[r²SCAN] Zr3TiNb3N8 (space group R-3m): ε′(633 nm) = -9.4, imaginary relative permittivity (2nk) at 633 nm = 5.5
[r²SCAN] TaRu2Zn (space group P4/mmm): ε′(633 nm) = 23, imaginary relative permittivity (2nk) at 633 nm = 15
[r²SCAN] FeRh4PdGa2 (space group P4/mmm): ε′(633 nm) = 1.0, imaginary relative permittivity (2nk) at 633 nm = 28
[r²SCAN] Sc2RhIrAl4 (space group Amm2): ε′(633 nm) = -3.4, imaginary relative permittivity (2nk) at 633 nm = 16
[r²SCAN] Pd3CuZn2 (space group P4/mmm): ε′(633 nm) = -7.1, imaginary relative permittivity (2nk) at 633 nm = 15
[r²SCAN] Y4Cu2AuSb8 (space group I-42m): ε′(633 nm) = 3.7, imaginary relative permittivity (2nk) at 633 nm = 15
[r²SCAN] YRh5 (space group P6/mmm): ε′(633 nm) = -14, imaginary relative permittivity (2nk) at 633 nm = 22
[r²SCAN] Y2RuAu (space group Fm-3m): ε′(633 nm) = -3.2, imaginary relative permittivity (2nk) at 633 nm = 12
[r²SCAN] Sc3CuSi2 (space group Pnma): ε′(633 nm) = -0.17, imaginary relative permittivity (2nk) at 633 nm = 19
[r²SCAN] Y2Ni4GeAs3 (space group P-4m2): ε′(633 nm) = 2.3, imaginary relative permittivity (2nk) at 633 nm = 16
[r²SCAN] La3Rh2Si3 (space group Cmcm): ε′(633 nm) = 4.9, imaginary relative permittivity (2nk) at 633 nm = 18
[r²SCAN] LaRhPdIn (space group P-6m2): ε′(633 nm) = -1.4, imaginary relative permittivity (2nk) at 633 nm = 14
[r²SCAN] TiPd2Au2 (space group C2/m): ε′(633 nm) = 6.5, imaginary relative permittivity (2nk) at 633 nm = 29
[r²SCAN] Zr3Pd7Si4 (space group C2/m): ε′(633 nm) = 3.5, imaginary relative permittivity (2nk) at 633 nm = 21
[r²SCAN] Y2AuGe (space group Amm2): ε′(633 nm) = 3.4, imaginary relative permittivity (2nk) at 633 nm = 20
[r²SCAN] Ba2PdCuSn4 (space group Amm2): ε′(633 nm) = 0.16, imaginary relative permittivity (2nk) at 633 nm = 13
[r²SCAN+rVV10] Ba2PtAs3 (space group Fmmm): ε′(633 nm) = 6.6, imaginary relative permittivity (2nk) at 633 nm = 14
[r²SCAN+rVV10] La3YBi5 (space group P63/mcm): ε′(633 nm) = 9.8, imaginary relative permittivity (2nk) at 633 nm = 20
[r²SCAN] BaLa2In3 (space group P4/mmm): ε′(633 nm) = -5.0, imaginary relative permittivity (2nk) at 633 nm = 22
[r²SCAN] LiIrSb (space group P4/nmm): ε′(633 nm) = 6.9, imaginary relative permittivity (2nk) at 633 nm = 18
[r²SCAN] HfAlB4 (space group Immm): ε′(633 nm) = 3.9, imaginary relative permittivity (2nk) at 633 nm = 18
[r²SCAN] Ba3Pd3Zn (space group Cmcm): ε′(633 nm) = -0.74, imaginary relative permittivity (2nk) at 633 nm = 12
[r²SCAN] TaCoRu2 (space group P4/mmm): ε′(633 nm) = 4.0, imaginary relative permittivity (2nk) at 633 nm = 31
[r²SCAN] Nb3VC2As2 (space group P3m1): ε′(633 nm) = 0.25, imaginary relative permittivity (2nk) at 633 nm = 23
[r²SCAN] Sc4Au2ZnGa (space group R-3m): ε′(633 nm) = 4.8, imaginary relative permittivity (2nk) at 633 nm = 12
[r²SCAN] ZrRhPt (space group P63/mmc): ε′(633 nm) = 13, imaginary relative permittivity (2nk) at 633 nm = 30
[r²SCAN+rVV10] AgSn2Se4 (space group Fd-3m): ε′(633 nm) = 8.3, imaginary relative permittivity (2nk) at 633 nm = 3.8
[r²SCAN+rVV10] SrPdBi (space group P-6m2): ε′(633 nm) = 9.7, imaginary relative permittivity (2nk) at 633 nm = 2.7
[r²SCAN] CaPd4As2 (space group Cmmm): ε′(633 nm) = -2.5, imaginary relative permittivity (2nk) at 633 nm = 14
[r²SCAN] TiV2Mo6 (space group C2/m): ε′(633 nm) = -2.3, imaginary relative permittivity (2nk) at 633 nm = 30
[r²SCAN] Ba4Au2In (space group Cmmm): ε′(633 nm) = -4.1, imaginary relative permittivity (2nk) at 633 nm = 6.5
[r²SCAN] Sr2IrPtZn6 (space group Fm-3m): ε′(633 nm) = 7.8, imaginary relative permittivity (2nk) at 633 nm = 6.9